DFT results

FeRuNbSc (F4̄3m, cubic) by RPA@PBEsol (remark: doubtful: it includes the strain energy of another functional's geometry) => enthalpy of formation -0.32 eV per atom
thortveitite (Sc₂Si₂O₇) (C2/m, monoclinic), biaxially strained by -1.2% in the (001) plane by DFT-r2SCAN => energy relative to the unstrained structure 2.645 meV/atom, avg. in-plane stress (+ = tension) -3.094 GPa
Ag₄LaCa (Imm2, orthorhombic) by DFT-r2SCAN => enthalpy of formation -0.29 eV per atom
ZnBa₃N₂O (P4/mmm, tetragonal) by r2SCANh => calculated bandgap 1.25 eV
Al₄S₄BrClI₂ (P1, triclinic) by GW (G0W0 from r2SCAN) => calculated bandgap 4.07 eV
Cs₂N₃Br (P4/mbm, tetragonal) by DFT-PBEsol => electron effective mass 0.69 m0
Ga₂Sc₆O (Fm3̄m, cubic) by rev-vdW-DF2 => volume per atom 18.3 Å³/atom
ZnPt₂ScPr (F222, orthorhombic) by PBEsol+U => net magnetic moment μ 0.43 μ_B/atom
CdIn2GeSb4 (I-42m) by DFT (LDA) => Hill-averaged shear modulus G_H 22.76 GPa, VRH Young's modulus 58.99 GPa, elastic constant C11 69.43 GPa, elastic constant C12 37.63 GPa, elastic constant C13 38.14 GPa, elastic constant C33 67.18 GPa
Ga₃CuSc₂ (P3m1, trigonal) by SOGGA => density of electronic states g(E) within roughly 0.2 eV on either side of the Fermi level 0.275 states/eV per atom
PtGe2 (Fm-3m), on the lattice of PtSn2 by DFT-HSE06 (remark: without LO-TO splitting) => highest Γ-point phonon frequency 83 cm⁻¹
Rh₃Sc (Pm3̄m, cubic) by DFT-HSE06 => density of electronic states g(E) within roughly 0.2 eV on either side of the Fermi level 0.613 states/eV per atom, avg. Fermi velocity v_F 5.519 10⁵ m/s
Ga₅FeLa (P4/mmm, tetragonal) by MACE-MPA-0 (machine-learned potential) (remark: not the ground state) => elastic constant C44 50.68 GPa, isotropic Poisson ratio (VRH) 0.211, polycrystalline longitudinal elastic wave velocity v_l 4.549 km s⁻¹, polycrystalline transverse sound velocity 2.752 km s⁻¹, Debye temperature from elastic constants 339.1 K
ordered K₂S₀.₅Se₀.₅ (R3̄m, rhombohedral) by EV93 => electron effective mass 0.39 m0
PtRh₂Hf₃ (P4/mmm, tetragonal) by PET-MAD-S 1.6 (machine-learned potential) => elastic constant C44 33.57 GPa, isotropic Poisson ratio (VRH) 0.457
InHg₂CuTe₄ (Cm, monoclinic), biaxially strained by +3.6% in the (010) plane by mBJ => calculated bandgap 0.00 eV